Compound & Space group & System & Functional & Result \\
\hline
Ta$_2$Nb$_2$C$_3$ & R3m, no. 160 & (11$\bar{2}$0) surface plane, 7.8 Å thick layer & DFT-PBEsol & surface energy γ 3.6 J m⁻² \\
Co$_4$Cu$_3$Ag & P$\bar{6}$m2, no. 187 & - & DFT (LDA) & net magnetization 0.7 Bohr magnetons per atom \\